Computed values

At the transition-state theory on RPBE//r2SCAN+rVV10 level, the etch step (*Ge)2SiCl2 + Cl2(g) → (*Ge)SiCl3 + *GeCl (Cl2 breaking the Si-Ge back bond; once the site has reacted with 1 Cl2; Ge in place of two of the site's Si neighbours) on Si(100)-(2×1), with one Cl on each dimer atom (1.18 nm² cell) (remark: r2SCAN+rVV10 missed its lab check on barriers; a lower path may exist; includes the strain of a crowded layer) shows a log10 of the rate in s⁻¹ at which a free site reacts over the barrier with the gas at 1 Torr, 25 °C of -19.3, a log10 of the rate in s⁻¹ at which a free site reacts over the barrier with the gas at 1 Torr, 250 °C of -10.0 and a log10 of the rate in s⁻¹ at which a free site reacts over the barrier with the gas at 1 Torr, 600 °C of -4.9.